Simulation summary

ErAc₂ScO₆ (space group P2₁/c, No. 14)
functional: r2SCAN
conduction-band effective mass at 2° from the normal to the (001) plane: 0.94 m_e
electron effective mass along b: 1.1 m_e
effective electron mass at 2° to the a direction: 2.1 m_e